Computed values

HfSi₂O₆ in C222 by LDA => maximum distance from Hf to its first-shell neighbors 1.917 angstrom
Sr₂HfSnO₆ in C2/m, (001) plane strained biaxially by -1% by PBE => maximum distance from Hf to its first-shell neighbors 2.077 angstrom, relative change in the (001) interplanar spacing 0.741 %